First-principles data

V3Sb2Se3 in P-62m (+2.4% uniaxial strain along [0001], other dimensions held) was studied in LDA, where its magnetic moment equals 0.45 μ_B/atom. When SnO2 (P42/mnm) is measured, the band gap is 3.6 eV (tetragonal). Within GGA-PBEsol, rutile SnO2 in P42/mnm is found to have a calculated lowest direct band-gap energy E_dir of 0.919 eV. Within PET-OMat-S (machine-learned potential), RhCo in #187 is found to have a lowest zone-center optical phonon frequency (negative if imaginary) of 162.8 cm-1. HfSnSi2O8 in #71 was studied in GGA-PBE, where its average volume per atom equals 10.3 Å³/atom. Within SevenNet-l3i5 (machine-learned potential), Ca3AlNbO7 in #107 is found to have a ΔHf of -2.86 eV per atom. Within GGA-PBEsol, B2 YAu in #221 is found to have a Debye temperature (elastic) of 208.1 K. Ag3Cu3In2 in #25 (-1% uniaxial strain along [100]) was studied in PET-OMat-S (machine-learned potential) (remark: doubtful: it relaxed to a cell whose proportions differ from the given one's by over 8%), where its strain energy equals 0.427 meV/atom and its σ_uniaxial (tensile > 0) equals -0.802 GPa. GeSi7 in Cmm2 (at 3 GPa) was studied in HSE, where its calculated lowest direct band-gap energy E_dir equals 0.903 eV. Sr2AlNbO6 in P4/mmm was studied in LDA, where its effective mass of electrons equals 0.39 m_0. Within LDA, body-centered cubic tantalum (+3% biaxial strain in the (110) plane) is found to have a density of states within about 0.2 eV of the Fermi energy of 1.472 states/eV per atom and an average vF of 5.502 10⁵ m/s. Mo4S4SeTe3 in Cm (+1.6% biaxial strain in the (100) plane, other dimensions held) was studied in SevenNet-l3i5+D3(BJ) (machine-learned potential), where its strain energy equals 5.894 meV/atom and its average of the two in-plane principal stresses (tension taken as positive) equals 2.870 GPa. Within HSE, ScGaO3 in #161 is found to have a calculated band gap of 5.68 eV.